Computed values

formula; symmetry; system; theory; remark; result
ordered Sc₀.₅Ga₀.₂₅Al₀.₂₅N; I4̄; +3% strain along the [110] axis, no transverse cell relaxation; MACE-MPA-0 (machine-learned potential); -; "energy relative to the unstrained cell 6.832 meV/atom; uniaxial stress, positive in tension 5.476 GPa"
intermetallic Nb₂AlW₁₂; I4/m; [110]–[001] shear strain: +4.5%; PET-MAD-S 1.6 (machine-learned potential); -; "energy relative to the unstrained cell 11.52 meV/atom; shear stress 5.157 GPa"
In5AlGa2PAs7; Pm; -4.5% biaxial strain in the (100) plane, other dimensions held; GGA-PBEsol; -; "energy relative to the unstrained cell 52.25 meV/atom; mean in-plane stress, positive in tension -7.904 GPa"
intermetallic UPtIn; P6̄2m; ε_biax = +4.5% in the (101̄0) plane; SevenNet-l3i5 (machine-learned potential); -; "energy relative to the unstrained cell 27.97 meV/atom; mean in-plane stress, positive in tension 4.315 GPa"
Y₂C₃N₆; C2/m; ε_biax = +1.2% in the (001) plane; PET-OMat-S (machine-learned potential); -; "energy relative to the unstrained cell 1.778 meV/atom; mean in-plane stress, positive in tension 1.735 GPa"
intermetallic Sr₂AgAuBi₂; P4̄m2; -1% [100] uniaxial strain; HSE; -; "energy relative to the unstrained cell 0.455 meV/atom; uniaxial stress, positive in tension -0.486 GPa"
intermetallic WCo₂Zn; P4/mmm; ε_biax = -2.4% in the (001) plane; rMS-RPBEl; doubtful; energy relative to the unstrained cell 12.50 meV/atom
Ge-III; -; ε_biax = +3% in the (100) plane; GFN1-xTB (tight binding); -; "energy relative to the unstrained cell 14.05 meV/atom; mean in-plane stress, positive in tension 3.160 GPa"